DFT results

[hybrid DFT (HSE06)] nitrogen vacancy near the HfO2/GaN(0001) interface, depth 0.9 Å in GaN, interface 2 = N-polar (000-1) GaN meeting HfO2, 3 Ga + 1 Hf nearest neighbours (remark: one site in one model; one charge is only metastable; this method missed its lab check; includes rebonding): vertical level above valence band of GaN (charge -2 to -1) = 2.74 eV, relaxation energy after the vertical transition (charge -2 to -1) = 1.02 eV, mass-weighted displacement ΔQ between the charge states (-1/-2) = 8.1 amu^½ Å
[DD-PBE0 on HSE06 geometries] monoclinic hafnia (space group P2_1/c), defect pair of an O self-interstitial and a W substitutional on Hf, charge +1, spin 1/2, about C1 symmetry, nucleus: O with 3 Hf at 2.03 to 2.17 Å, 2.58 Å from the atom with the most spin (remark: this charge is never the stable one; the sign means little, as η is near 1): quadrupole coupling eQVzz/h of ¹⁷O = 0.90 MHz
[r2SCAN+rVV10] amorphous Si3N4 surface terminated with 4.3 NH2 and 4.3 NH per nm², etch step (*N)3SiF + HF(g) + HF(g) → (*N)2SiF2 + *NH + HF(g) (HF breaking the Si-N back bond, with a second HF as the proton's relay), Si site, starting coordination 1 F (1.60 Å) + 3 N (1.73, 1.76, 1.78 Å), rupture of the 1.78 Å bond, lateral cell area 1.16 nm² (remark: this method missed its lab check on barriers; a higher saddle may lie on the way; a proton is already shared or passed in the adsorbed state; its edge-sharing tetrahedra may be unusually reactive; one patch of a glass that a learned potential made; one site of one small amorphous model; the surface is metastable, as it has a lower form): activation barrier (from the adsorbed state) = 0.82 eV
[HSE06 ΔSCF on r2SCAN+rVV10 geometries] α-cristobalite SiO2(101) with 4.9 single silanols per nm², C atom (in C7H11HfO2; bonded to 3 H and C) of the adsorbed product of the step O-Hf(MeCp)2(OMe)* + H2O → O-Hf(MeCp)(OH)(OMe)* + MeCpH (earlier: Hf(MeCp)2Me(OMe) binds at O-H and loses Me as CH4), coverage 0.61 per nm² (remark: not checked against measurements; the product may have lower forms): core-level C 1s binding-energy shift (relative to C bonded to 3 H and C in gaseous Hf(MeCp)2Me(OMe)) = 0.20 eV
[harmonic transition-state theory on optB88-vdW//rev-vdW-DF2] H2* → 2 H* on dmpd-precovered Ru(10-15) (1.8 dmpd nm⁻²), 1.69 nm² cell, dmpd: 2,4-dimethylpentadienyl (remark: the same calculation in rev-vdW-DF2 missed its lab check on clean surfaces' barriers; an adsorbed state may be short-lived; it may split as it lands): log10 of the forward rate constant in s⁻¹ (200 °C) = 13.0, log10 of the forward rate constant in s⁻¹ (300 °C) = 13.0, log10 of the forward rate constant in s⁻¹ (400 °C) = 13.0
[PBEsol ΔSCF on r2SCAN geometries] beta-Ga2O3 (space group C2/m), S on O's site next to Zn on Ga's site, charge -1, on the O site with 3 Ga at 1.84 to 1.94 Å and the Ga site with 4 O at 1.84 to 1.87 Å, atom: Zn with 3 O at 1.89 to 1.93 Å and 1 S at 2.21 Å, part of the defect (remark: such values missed their lab check, which had only other elements): core-level Zn 2p binding-energy shift (relative to Zn on Ga's site at charge -1) = 0.33 eV
[DFT (r2SCAN)] amorphous In-Zn mixed oxide with a molar In-to-Zn ratio of 2:1, O atom (bonded to 3 In and 1 Zn; 3.42 Å from the defect) at interstitial H (charge -1; as H on metal; nearest metals Zn at 1.7 Å, In at 1.9 Å, Zn at 2.8 Å, Zn at 3.0 Å and Zn at 3.4 Å) (remark: such values missed their lab check; a learned potential made the glass; usually not the lowest form at this charge; includes a lasting rearrangement of the glass; the sign means little, as η is near 1): quadrupole coupling C_Q of ¹⁷O = 2.70 MHz, field-gradient asymmetry η = 0.94
[one-shot HSE06 on r2SCAN+rVV10 orbitals and geometries] unsupported (100) nanosheet comprising 8 cationic layers of t-Hf0.5Zr0.5O2 (P42/nmc), cations ordered in alternating Hf and Zr planes, 2 H2O added to each face of the 37 Å² surface cell, Miller indices for a 3.6 × 3.6 × 5.2 Å cell (remark: the same calculation in r2SCAN+rVV10 missed its lab check; the bare film is only metastable): energy change from the bare film (per H2O taken up, negative if favorable) = -1.636 eV
[LAK with a full core hole on r2SCAN geometries] a-In–Ga–Zn–O with cation ratio In:Ga:Zn = 2:3:1, O atom (neighbours Zn at 1.97 Å (which has 4 O), Zn at 2.05 Å (6 O), In at 2.08 Å (6 O), In at 2.09 Å (5 O)), undefected host, quenched structure no. 1, broadening width 1 eV, energies corrected to reproduce the experimental peak in ZnO (remark: not checked against measurements; a learned potential made the glass): peak cross-section of the O K-edge absorption (1st of 3 peaks) = 1.05 Mb, peak cross-section of the O K-edge absorption (2nd of 3 peaks) = 0.87 Mb, peak cross-section of the O K-edge absorption (3rd of 3 peaks) = 0.34 Mb
[transition-state theory on RPBE with r2SCAN+rVV10's prefactor] single silver adatom at an A-type step, with its square microfacet, on Re(0001) (remark: the same calculation in r2SCAN+rVV10 missed its lab check on barriers): rate per path of descending the step by a hop (25 °C) = 5.4e+08 s⁻¹, rate per path of descending the step by a hop (100 °C) = 2.6e+09 s⁻¹, rate per path of descending the step by a hop (250 °C) = 1.5e+10 s⁻¹, rate per path of descending the step by a hop (400 °C) = 4e+10 s⁻¹
[HSE06 on r2SCAN geometries] heavily doped SiGe (F-43m) with 3.12% substitution of Si by Zn ([Zn] = 7.3×10²⁰ cm⁻³), non-SOC calculation, ordered alloy host at its undoped r2SCAN lattice constants, periodic neutral impurity array (remark: not checked against measurements): shift of the valence band edge on doping (aligned at the host's cores) = 0.314 eV, spectral weight kept by the valence band edge = 82 %, share of the valence band edge on Zn = 5.8 %, shift of the conduction band edge on doping (aligned at the host's cores) = 0.080 eV, spectral weight kept by the conduction band edge = 98 %, share of the conduction band edge on Zn = 0.7 %
[TASK on r2SCAN geometries] heavily doped AlAs (F-43m) with 1.56% substitution of As by Se ([Se] = 3.4×10²⁰ cm⁻³), periodic charge-neutral doping, pristine r2SCAN lattice constants, SOC not included (remark: not checked against measurements): Fermi level above the conduction band edge (undoped host with as many electrons in rigid bands) = 0.231 eV, density of states at the Fermi level (undoped host with as many electrons in rigid bands) = 2.4e+21 per eV per cm³
[harmonic transition-state theory on RPBE//rev-vdW-DF2] reaction Ni(acac)* → Ni(CH3C(O)CHC(CH2)O)* + H* on Al-terminated Ni2Al3(10-11), acac: acetylacetonate (remark: the barrier may be too low, as DFT didn't follow the whole path): log10 of the forward rate constant in s⁻¹ (200 °C) = 9.7, log10 of the forward rate constant in s⁻¹ (300 °C) = 10.2, log10 of the forward rate constant in s⁻¹ (400 °C) = 10.5, log10 of the backward rate constant in s⁻¹ (300 °C, per site at unit coverages) = 12.3
[HISS + one-dimensional multiphonon theory with HSE06 coupling] rutile tin dioxide, Ca substitutional on Sn, M_tot = 3 μ_B at q = +1, M_tot = 2 μ_B at q = 0 (remark: the spin is unsure; near or past the s-wave limit, so it only shows fast capture; such values missed their lab check badly, and real capture can be far faster): direct multiphonon capture cross-section at 300 K (hole capture at charge 0) = 2.2e-14 cm²
[LAK ΔSCF on r2SCAN geometries] amorphous In-Ga oxide (In:Ga = 2:1), O atom (neighbours In at 2.11 Å (which has 5 O), In at 2.12 Å (6 O), In at 2.29 Å (5 O), In at 2.57 Å (6 O); 2.57 Å from the defect) at an O vacancy (charge 0; the missing O was bonded to 3 In; nearest metals In at 1.6 Å, In at 1.9 Å, In at 2.3 Å, In at 3.3 Å and In at 3.5 Å) (remark: not checked against measurements; a learned potential made the glass): core-level O 1s binding-energy shift (relative to its element's mean in the defect-free film) = 0.01 eV
[hybrid DFT (HSE06)] H interstitial near the Si(001) interface with HfSiO4, 7.9 Å deep on the Si side of interface 2, lower Si(001)/HfSiO4, 2 Si bonds at q = +1, 1 Si bonds at q = -1 (remark: one site in one model; this method missed its lab check; includes rebonding): mass-weighted displacement ΔQ between the charge states (+1/-1) = 5.1 amu^½ Å
[PBEsol on rescaled r2SCAN geometries] added oxygen atom in amorphous Ni50Zr50, averaged over cells, excluding ZPE (remark: not checked against measurements; a site's energy may be too low, if the glass itself settled; a most stable site has a host atom moved to another place, and a lower one may have been missed; for H in metallic glasses such barriers are mostly above the measured ones; a learned potential made the glass): activation energy of diffusion = 1.69 eV
[DD-PBE0 on HSE06 geometries] monoclinic zirconium dioxide (space group P2_1/c), defect pair of a Ti substitutional on Zr and a Ca substitutional on Zr, charge -1, spin 1/2, about C1 symmetry, nucleus: Zr with 7 O at 2.05 to 2.22 Å, 2.2 Å from the atom with the most spin (remark: this charge is never the stable one): quadrupole coupling eQVzz/h of ⁹¹Zr = -22.9 MHz, net spin on the atom (in its Voronoi cell) = -0.006 electrons
[rev-vdW-DF2] bare Rh(111) surface, band of the symmetric Rh-O stretch of O bonded to C and three Rh (mixed with the motion of the slab's own bonds; skeletal bend at Rh bonded to O and 9 Rh; one mode per cell) at the reacting site before the step OMe* → O* + CH3* (earlier: OMe is adsorbed alone), supercell cross-section 1.0 nm² (remark: not checked against measurements): infrared intensity (per cell, field normal to the surface) = 1.0 km/mol
[DFT (r2SCAN)] a-In–Ga–Zn–O with cation ratio In:Ga:Zn = 2:1:3, O atom (bonded to 3 In and 1 Zn; 3.27 Å from the defect) at an O vacancy (charge 0; the missing O was bonded to 2 In and 2 Zn; nearest metals Zn at 1.4 Å, In at 1.8 Å, Zn at 1.9 Å, In at 2.5 Å and In at 3.5 Å) (remark: not checked against measurements; a learned potential made the glass; with the core hole its sign may differ): initial-state O 1s binding-energy shift (relative to its element's mean in the defect-free film) = 0.54 eV, initial-state O 1s binding-energy shift (relative to the same atom without the defect) = -0.19 eV
[r2SCAN+rVV10] O2 on pristine β-Mo2N-type tetragonal W2N(001), non-dissociative adsorption, θ = 0.68 nm⁻² (remark: the program warned about an electronic state; the surface is metastable, as it has a lower form; at best metastable, as a reacted form is lower in r2SCAN+rVV10): deformation energy of the surface = 0.33 eV, deformation energy of the adsorbate = 1.57 eV, interaction energy of the deformed adsorbate and surface = -5.72 eV, nonlocal dispersion term of the adsorption energy = -0.17 eV, zero-point energy change on adsorption = 0.04 eV, highest harmonic wavenumber of the adsorbate = 585 cm-1
[B3LYP-D4/C-PCM] wet-etch step in which HF and H3O⁺ cleave the Si-O bond of Si(C6H5)(OH)2-OSiH3, a cluster representing a low-κ film or a silane monolayer, in aqueous solution, reactants plus 3 explicit H2O, preformed etchant complex conc. 1 M, associative mechanism (remark: this method missed its lab check): Gibbs energy rise at 25 °C (between the two points that set ωB97M-V's barrier) = 63.9 kJ/mol
[hybrid DFT (HSE06)] cation–anion co-doped tetragonal Hf0.5Zr0.5O2 (P42/nmc) with La on 3.12% of cation sites and H on 1.56% of anion sites, cell and ions relaxed to zero stress, single Zr16Hf15LaO63H SQS cell (remark: the same calculation in r2SCAN+rVV10 missed its lab check): mean static permittivity (at fixed strain) = 62.5, lowest principal static permittivity (at fixed strain) = 18.9, middle principal static permittivity (at fixed strain) = 75.0, highest principal static permittivity (at fixed strain) = 93.7
[DFT (r2SCAN)] Mn at the coincidence interface of Mo(110) with N-terminated WC-type TaN(0001), one solute atom per 1.05 nm², matched at 15:14 surface cells, rotated by 0.4°, TaN strained by 1.4% and -0.7% (remark: not checked against measurements; an idealized interface, with no sites tried inside the TaN; the fracture surfaces are metastable): free-surface segregation energy from a substitutional site in bulk Mo (negative if bound) (solute on the Mo fracture surface) = -0.99 eV
[transition-state theory with Eckart tunneling on PBE0-D3(BJ)//ωB97X-D3(BJ)] gas-phase proton-transfer reaction Pt(CH2CHCH2)2 + HBr → Pt(CH2CHCH2)Br + CH3CHCH2 (remark: the same calculation in ωB97M-V missed its lab check on rates): log10 of the rate constant in cm³ molecule⁻¹ s⁻¹ (100 °C, high-pressure limit) = -19.0, log10 of the rate constant in cm³ molecule⁻¹ s⁻¹ (200 °C, high-pressure limit) = -17.8, log10 of the rate constant in cm³ molecule⁻¹ s⁻¹ (300 °C, high-pressure limit) = -17.0, log10 of the rate constant in cm³ molecule⁻¹ s⁻¹ (400 °C, high-pressure limit) = -16.3
[PBE0-D3(BJ) on r2SCAN+rVV10 geometries] amorphous SiOC (9 at.% C, no H, modeled as Si42C10O64), reaction Si-C + HBr → Si-Br + H-C of one molecule with one Si-C bond, r(Si–C) = 1.88 Å, one bond selected for low E_TS, attacked Si CN = 2 (O) + 2 (C), leaving C CN = 4 (Si), θ(Si–C–Si) = 87°/109°/139° to this bond (remark: not checked against measurements; the glass is a bond-switching model): energy of the molecule beside the bond before it reacts (relative to the free gas and the empty glass) = -0.48 eV
[rev-vdW-DF2] the reaction SiN(CH3)2* + H* → HN(CH3)2* + Si* on Si-terminated HfSi(210) (axes b < c < a) (remark: this method missed its lab check): activation barrier from the separately adsorbed reactants = 1.56 eV
[TASK] an N vacancy near the interface of Si2N2O on Si(001), 0.2 Å into the Si from interface 1, at a site bonded to 3 Si (remark: one site in one model; the defect moves or rebonds away from this site; the same calculation in HSE06 missed its lab check): transition level above valence band of Si (+1/0) = 0.36 eV
[RPBE//rev-vdW-DF2] reaction Ru(Me-amd)2(CO)2(g) + Al(CH3CH(CH2)CH3)3(g) → RuAl(s) + 3 CH3C(CH2)CH3(g) + 4/3 CH3CCH(g) + 4 HCN(g) + 2 CO(g) + 35/6 H2(g), Me-amd: N,N'-dimethylacetamidinate (remark: this method missed its lab check, putting depositions too far uphill): electronic reaction energy = 9.73 eV, reaction free energy with each gas at 1 bar (200 °C) = -1.90 eV, reaction free energy with each gas at 1 bar (300 °C) = -3.93 eV, reaction free energy with each gas at 1 bar (400 °C) = -5.96 eV
[DFT (r2SCAN)] 3C-SiC:Mg (F-43m, [Mg] = 3.0×10²¹ cm⁻³, 6.25% of Si sites), periodic charge-neutral doping, pristine r2SCAN lattice constants, SOC not included (remark: not checked against measurements; its carriers are neither clearly free nor bound; the valence band edge is ill-defined): shift on doping of the lowest level into which the valence band edge splits (minority spin) = -0.378 eV, spectral weight of the lowest level into which the valence band edge splits (minority spin) = 49 %, shift on doping of the second-lowest level into which the valence band edge splits (minority spin) = 0.696 eV, spectral weight of the second-lowest level into which the valence band edge splits (minority spin) = 47 %
[r2SCAN-D4//ωB97X-D3(BJ)] the gas-phase ion-pair formation e⁻ + NbCl4(NHtBu) → NbCl4⁻ + NHtBu⁺ (rearranged) + e⁻ (remark: not checked against measurements): thermochemical threshold energy at 0 K = 5.26 eV
[r2SCAN+rVV10] short-circuited Pt(111)/wurtzite Al0.67Sc0.33N(0001)/Pt(111) capacitor, 8 cation planes thick, ordered alloy with zigzag chains of the rarer cation, fcc Pt strained to fit the film, abrupt single-domain model, with Ga in place of all the outermost cations at its top interface, polarized away from the top interface, at the interface that the polarization points toward (remark: not checked against measurements): areal density of contacts from the film's Al to the electrode's Pt = 7.2 per nm², shortest length of contacts from the film's Al to the electrode's Pt = 2.52 Å, mean length of contacts from the film's Al to the electrode's Pt = 2.53 Å, areal density of contacts from the film's Sc to the electrode's Pt = 14.5 per nm², shortest length of contacts from the film's Sc to the electrode's Pt = 2.71 Å, mean length of contacts from the film's Sc to the electrode's Pt = 3.12 Å